Calculated properties

formula & space group & system & theory & remark & specific surface energy [J/m^2] \\
\hline
In2Al2BAs5 & R3m & (11-20) surface, 8.0 Å film & HISS & doubtful: it includes the strain energy of another functional's geometry & 0.48 \\
FeGeOS & P2_12_12_1 & (010) surface, 3.6 Å film & DFT (PBEsol) & - & 0.40 \\
Zr3InC & C2/m & (100) surface, 9.7 Å film & PET-MAD-S 1.6 (machine-learned potential) & - & 1.60 \\
LaIr2In2 & I4/mmm & (100) surface, 4.3 Å film & r2SCAN+SOC & doubtful: it includes the strain energy of another functional's geometry & 1.09 \\
Ti2Pd2Sn & R-3m & (0001) surface, 4.7 Å film & hybrid DFT (HSE06) & doubtful: it includes the strain energy of another functional's geometry & 1.81 \\
SrCuO4 & P-1 & (001) surface, 12.2 Å film & DFT (PBEsol) & - & 0.60 \\
Mg4Ag3Ge & R-3m & (11-20) surface, 4.7 Å film & DFT (r2SCAN) & - & 0.80 \\
Rh3NiB2 & C2/m & (100) surface, 10.9 Å film & hybrid DFT (HSE06) & doubtful: it includes the strain energy of another functional's geometry & 2.45 \\
CaMg5Y4 & P4/mmm & (101) surface, 11.1 Å film & DFT (PBEsol) & - & 1.01 \\
Sc2S3 & Fddd & (001) surface, 5.5 Å film & DFT (PBEsol) & - & 0.67 \\
Nb2VAu & P4/mmm & (110) surface, 9.1 Å film & r2SCAN+SOC & - & 1.97 \\
MnCoGa & I4mm & (110) surface, 10.4 Å film & PET-OMat-S (machine-learned potential) & - & 1.33 \\
WMoCr & P4/nmm & (100) surface, 9.1 Å film & DFT-LDA & doubtful: it includes the strain energy of another functional's geometry & 3.69 \\
Ti2MnIn & P4/mmm & (110) surface, 4.3 Å film & hybrid DFT (HSE06) & doubtful: it includes the strain energy of another functional's geometry & 1.90 \\
FePt2 & I4/mmm & (001) surface, 11.3 Å film & PBEsol+SOC & - & 1.88 \\
Y6AsSe5 & C2/m & (010) surface, 18.1 Å film & hybrid DFT (HSE06) & doubtful: it includes the strain energy of another functional's geometry & 0.86 \\